{"formula": "MoNb₂W (010) surface", "sg": "Cmmm", "case": "6.8 Å thick film", "xc": "DFT (r2SCAN)", "density of states within about 0.2 eV of the Fermi level [states/eV per atom]": 0.997}
{"formula": "CoVP2", "sg": "P63/mmc", "case": "(11-20) surface, 6.6 Å film", "xc": "DFT (PBE)", "calculated band gap [eV]": 0.00}
{"formula": "VN (vanadium(III) nitride)", "sg": "P6₃/mmc", "case": "neutral vacancy on the vanadium sublattice (v_V) (site 1 of 2), simulation box of 32 atoms", "xc": "DFT (PBE)", "density of states within about 0.4 eV of the Fermi level [states/eV per atom]": 0.553}
{"formula": "Mg₂Se₃Te₃Zn₄", "sg": "P3m1", "case": "neutral vacancy on the Se sublattice (V_Se) (site 2 of 3), pure-element reservoirs, 36-atom supercell", "xc": "DFT (PBEsol)", "formation energy [eV]": 3.11}